2H-LiNbS2 (space group P63/mmc) by PBEsol (remark: doubtful) => c-axis lattice thermal conductivity at room temperature 3.817 W m⁻¹ K⁻¹